DFT results

Sc<sub>4</sub>O<sub>4</sub>Se<sub>3</sub> (space group No. 38) was studied in r2SCAN, where its density equals 4.75 g/cc.
Within r2SCAN+rVV10, C<sub>14</sub>H<sub>26</sub>N<sub>4</sub> (space group No. 2) is found to have an elastic stiffness C45 of -2.0 GPa, an elastic stiffness C46 of -0.5 GPa and an elastic stiffness C56 of -1.1 GPa.
Within r2SCAN, CrMn<sub>2</sub>Zn (space group No. 225) is found to have an electronic DOS at the Fermi energy of 0.44 per eV per atom.
BaAu<sub>2</sub>Al<sub>3</sub> (space group No. 12) was studied in r2SCAN, where its average atomic basin volume of barium from Bader analysis equals 28.2 Å3, its average atomic basin volume of gold from Bader analysis equals 35.8 Å3 and its average atomic basin volume of aluminum from Bader analysis equals 11.4 Å3.
MnCo (space group No. 74) was studied in r2SCAN, where its modulus of rigidity (G) equals 84.2 GPa, its modulus of elasticity equals 210 GPa, its transverse contraction ratio equals 0.25, its density equals 7.63 g/cc, its inverse volume compressibility equals 139 GPa and its universal elastic anisotropy (A<sub>U</sub>) equals 0.90.
C<sub>20</sub>H<sub>17</sub>NO<sub>8</sub>S<sub>2</sub> (space group No. 1) was studied in r2SCAN+rVV10, where its elastic stiffness C45 equals 2.9 GPa, its elastic stiffness C46 equals -1.7 GPa and its elastic stiffness C56 equals 0.5 GPa.
Ca<sub>6</sub>Si<sub>2</sub>NH (space group No. 14) was studied in r2SCAN, where its energy above the ground-state hull equals 0.0 meV atom⁻¹, its crystal binding energy relative to isolated atoms equals 3.63 eV atom⁻¹ and its density equals 2.34 g/cc.
Within r2SCAN, Cs<sub>2</sub>Li<sub>2</sub>TiO<sub>4</sub> (space group No. 2) is found to have a K/G of 2.12, a compressional wave velocity of 3.93 km s⁻¹, a transverse sound velocity of 2.11 km s⁻¹, a Debye velocity of 2.36 km s⁻¹, a Debye characteristic temperature of 273 K and a minimum lattice thermal conductivity of 0.69 W/mK.
Within r2SCAN, HfTiNb4 (space group P-1) is found to have an electronic DOS at the Fermi energy of 1.32 per eV per atom.
C14H16MnN2O6 (space group P21/c) was studied in r2SCAN+rVV10, where its V/N equals 8.8 A^3/atom.
Within r2SCAN, Cs<sub>2</sub>ZnFe(CN)<sub>6</sub> (space group No. 225) is found to have a m<sub>e</sub>* (DOS) of 7.1 m_0, an effective density of states in the conduction band at 300 K of 4.7e+20 cm^-3, an E<sub>CB2</sub> − E<sub>CB1</sub> of 0.00 eV, a m<sub>h</sub> of 3.3 m_0, a m<sub>h</sub>* (DOS) of 13 m_0 and a N<sub>V</sub> (300 K) of 1.2e+21 cm^-3.
Zr2Ag (space group C2/m) was studied in r2SCAN, where its average Zr Bader charge equals 0.53 e and its average Ag Bader charge equals -1.06 e.
Within r2SCAN, Ca<sub>3</sub>Mg<sub>2</sub>Zn<sub>7</sub> (space group No. 166) (remark: metallic, and in good metals electrons carry most of the heat) is found to have a K/G of 1.60, a compressional wave velocity of 4.67 km s⁻¹, a transverse sound velocity of 2.73 km s⁻¹, a Debye velocity of 3.03 km s⁻¹, a Debye characteristic temperature of 334 K and a minimum lattice thermal conductivity of 0.77 W/mK.
Within r2SCAN, Mg<sub>6</sub>AlSn (space group No. 123) is found to have an absorption cross section per unit volume of a small sphere in water from 400 to 700 nm of 7.5 μm²/μm³ and an absorption cross section per unit volume of a small sphere in water from 700 to 1350 nm of 2.8 μm²/μm³.
Within r2SCAN+rVV10, Ba8AuN2 (space group C2/c) is found to have an average atomic basin volume of barium from Bader analysis of 56.1 Å3, an average atomic basin volume of gold from Bader analysis of 54.7 Å3 and an average atomic basin volume of nitrogen from Bader analysis of 24.4 Å3.
Ti2Al6Si (space group C2/m) was studied in r2SCAN, where its elastic stiffness C11 equals 180 GPa, its elastic stiffness C12 equals 47.4 GPa, its elastic stiffness C13 equals 73.5 GPa, its elastic stiffness C22 equals 208 GPa, its elastic stiffness C23 equals 97.5 GPa and its elastic stiffness C33 equals 172 GPa.
Within r2SCAN, Ag6In5Ga (space group Immm) is found to have an average atomic basin volume of silver from Bader analysis of 19.6 Å3, an average atomic basin volume of indium from Bader analysis of 20.5 Å3 and an average atomic basin volume of gallium from Bader analysis of 18.4 Å3.
Within HSE06, FeV<sub>3</sub>O<sub>8</sub> (space group No. 2) is found to have a calculated electronic band gap of 2.29 eV.
Cm<sub>2</sub>BrCl<sub>5</sub> (space group No. 6) was studied in r2SCAN+rVV10 shifted to the HSE06 gap, where its direct absorption edge (α = 1 μm⁻¹) equals 5.27 eV, its calculated optical absorption onset relative to E<sub>g</sub> equals 0.02 eV, its direct absorption edge (α = 10 μm⁻¹) equals 5.35 eV, its direct-transition absorption coefficient α(589 nm) equals 0.00 per μm and its η<sub>max</sub> of an ideal 0.5 μm thick solar cell (direct transitions only) equals 0.0 %.
Within r2SCAN, Th2CuAuAl6 (space group P4mm) is found to have a lightness (L*) of 80, a CIE 1976 a* coordinate of 2, a color parameter b* of -2 and a C* of 3.
Sc<sub>5</sub>PtCu<sub>4</sub> (space group No. 123) was studied in r2SCAN, where its modulus of rigidity (G) equals 45.4 GPa, its modulus of elasticity equals 119 GPa, its transverse contraction ratio equals 0.31, its density equals 6.54 g/cc, its inverse volume compressibility equals 104 GPa and its universal elastic anisotropy (A<sub>U</sub>) equals 0.17.
BaP<sub>15</sub> (space group No. 2) was studied in r2SCAN+rVV10, where its modulus of rigidity (G) equals 18.5 GPa, its modulus of elasticity equals 46.2 GPa, its transverse contraction ratio equals 0.25, its density equals 2.82 g/cc, its inverse volume compressibility equals 25.0 GPa and its universal elastic anisotropy (A<sub>U</sub>) equals 4.2.
Within r2SCAN, La<sub>6</sub>AgSn (space group No. 139) is found to have a V/N of 32.6 A^3/atom.
BaPt<sub>2</sub>SnSb (space group No. 11) was studied in r2SCAN, where its lightness (L*) equals 78, its CIE 1976 a* coordinate equals 2, its color parameter b* equals 13 and its C* equals 14.